[PBEsol] orthorhombic CoSnPb (Ima2, no. 46) (remark: doubtful: the cell and its end members may not have kept one structure): energy relative to the composition-weighted average of CoSn₂ and CoPb₂ in their I4/mcm forms = 23.00 meV/atom
[LDA] Co2SnPb3 (Fmm2) (remark: doubtful: the cell and its end members may not have kept one structure): energy relative to the composition-weighted average of CoSn₂ and CoPb₂ in their I4/mcm forms = 10.25 meV/atom
[WC] orthorhombic Co₂Sn₃Pb (Fmm2, no. 42) (remark: doubtful: it includes the strain energy of another functional's geometry): energy relative to the composition-weighted average of CoSn₂ and CoPb₂ in their I4/mcm forms = 17.63 meV/atom